DFT results

| Formula | Space group | Theory | Remark | Result |
|---|---|---|---|---|
| selenium disulfide | P1 | r2SCAN+rVV10 | has imaginary modes | most imaginary phonon frequency -32 cm^-1; maximum phonon frequency 463 cm^-1 |
| CsTi2(PO3F)2(PO4)F2 | P2/c | r²SCAN | has imaginary modes | most imaginary phonon frequency -21 cm^-1; maximum phonon frequency 1288 cm^-1; ωLO,max at Γ 1288 cm^-1 |
| Bi2Te3 | Fmm2 | r2SCAN+rVV10 | has imaginary modes | most imaginary phonon frequency -10 cm^-1; maximum phonon frequency 147 cm^-1 |
| selenium(IV) oxide | Cc | r2SCAN+rVV10 | has imaginary modes | most imaginary phonon frequency -33 cm^-1; maximum phonon frequency 974 cm^-1; ωLO,max at Γ 973 cm^-1 |
| silver indium molybdate | P-3m1 | r²SCAN | has imaginary modes | most imaginary phonon frequency -49 cm^-1; maximum phonon frequency 985 cm^-1; ωLO,max at Γ 984 cm^-1 |
| La5Sn3C | P63/mcm | r²SCAN | has imaginary modes | most imaginary phonon frequency -44 cm^-1; maximum phonon frequency 438 cm^-1 |
| ThAu2Ge2 | I4/mmm | r²SCAN | has imaginary modes | most imaginary phonon frequency -46 cm^-1; maximum phonon frequency 272 cm^-1 |
| GaP2O6F | C2/c | r²SCAN | has imaginary modes | most imaginary phonon frequency -176 cm^-1; maximum phonon frequency 1408 cm^-1; ωLO,max at Γ 1398 cm^-1 |
| BiMg2O2(PO4) | Cmcm | r²SCAN | has imaginary modes | most imaginary phonon frequency -43 cm^-1; maximum phonon frequency 1158 cm^-1; ωLO,max at Γ 1158 cm^-1 |
| Sr4Bi2O | I4/mmm | r2SCAN+rVV10 | has imaginary modes | most imaginary phonon frequency -42 cm^-1; maximum phonon frequency 387 cm^-1; ωLO,max at Γ 328 cm^-1 |
| Mn2ScTaO6 | P21/c | r2SCAN+U | has imaginary modes | most imaginary phonon frequency -46 cm^-1; maximum phonon frequency 789 cm^-1 |
| GaTa2F11 | Ibam | r²SCAN | has imaginary modes | most imaginary phonon frequency -38 cm^-1; maximum phonon frequency 701 cm^-1 |
| rutile NbO2 | P42/mnm | r²SCAN | has imaginary modes | most imaginary phonon frequency -140 cm^-1 |
| Bi2MnF8 | C2/m | r2SCAN+U | has imaginary modes | most imaginary phonon frequency -50 cm^-1; maximum phonon frequency 469 cm^-1; ωLO,max at Γ 469 cm^-1 |
| LaNiSb2 | P4/nmm | r²SCAN | has imaginary modes | most imaginary phonon frequency -49 cm^-1; maximum phonon frequency 203 cm^-1 |
| YCuW2O8 | P-1 | r²SCAN | has imaginary modes | most imaginary phonon frequency -18 cm^-1; maximum phonon frequency 923 cm^-1; ωLO,max at Γ 917 cm^-1 |
| AgHgVO4 | C2 | r²SCAN | has imaginary modes | most imaginary phonon frequency -15 cm^-1; maximum phonon frequency 891 cm^-1; ωLO,max at Γ 889 cm^-1 |
| CsNbO(SO4)2 | Pnma | r²SCAN | has imaginary modes | most imaginary phonon frequency -30 cm^-1; maximum phonon frequency 1365 cm^-1; ωLO,max at Γ 1364 cm^-1 |
| Bi4TeS5 | C2/m | r2SCAN+rVV10 | has imaginary modes | most imaginary phonon frequency -16 cm^-1; maximum phonon frequency 292 cm^-1 |
| Ca2LaAgS4 | P2/m | r²SCAN | has imaginary modes | most imaginary phonon frequency -26 cm^-1; maximum phonon frequency 339 cm^-1; ωLO,max at Γ 339 cm^-1 |
| Ba7Ca2Mn3V2O20 | R-3m | r2SCAN+U | has imaginary modes | most imaginary phonon frequency -23 cm^-1; maximum phonon frequency 949 cm^-1; ωLO,max at Γ 946 cm^-1 |
| BaAgRu2O8 | C2/m | r²SCAN | has imaginary modes | most imaginary phonon frequency -73 cm^-1 |
| NdPt4In | F-43m | r²SCAN | has imaginary modes | most imaginary phonon frequency -26 cm^-1; maximum phonon frequency 227 cm^-1 |
| Ba2Ta2O7 | Imma | r²SCAN | has imaginary modes | most imaginary phonon frequency -37 cm^-1; maximum phonon frequency 847 cm^-1 |